Computed values

Ca6LiNa2N3S3 (C2/m) by r2SCAN => average S-site bond length (first coordination sphere) 3.215 angstrom
ZnCd4Se5 (I-4), -3.6% (001) biaxial strain by HSE06 => V/N 27.0 Å3/atom
Pd2BaSb2 (I4/mmm) by r2SCAN => electronic DOS in a window of about ±0.2 eV centered on the Fermi energy 0.403 states/eV per atom
CoIrZr (Imma), -1.5% (010) biaxial strain by r2SCAN => a 4.837 angstrom, lattice parameter b 5.292 angstrom, c-axis length 6.946 angstrom, density 12.79 g cm⁻³, average nearest-neighbor distance 2.580 angstrom, min. Co–1NN distance 2.419 angstrom
Bi2TeO6 (Cmce), -3% (100) biaxial strain, out-of-plane dimension fixed by r2SCAN => average nearest-neighbor distance 2.043 angstrom, min. O–1NN distance 1.856 angstrom, maximum first-shell bond length around oxygen 2.294 angstrom
Pt9Co2Mn (P4/mmm) by MACE-MPA-0 (machine-learned potential) => V/N 14.9 Å3/atom
BiCdI (P21/m) by HSE06+D3(BJ) => computed minimum direct band gap 1.121 eV
Ga2Y2Sc3N7 (R3m), +1.2% (0001) biaxial strain by r2SCAN => strain component in the direction normal to (0001) -0.556 %
GeS (F-43m) by PET-OMAD-S (machine-learned potential) (remark: doubtful: it includes the strain energy of another functional's geometry) => ΔE relative to the B1 phase 331.1 meV atom⁻¹
Zr4N2O5 (I4cm), -1% (110) biaxial strain by r2SCAN => V/N 11.8 Å3/atom
Lu6CN2 (C2/m) by r2SCAN => formation energy from the elements -1.05 eV/atom
GaPt2S3 (Cm), in the unit cell of Ni2GaS3 by r2SCAN => electronic DOS in a window of about ±0.4 eV centered on the Fermi energy 0.317 states/eV per atom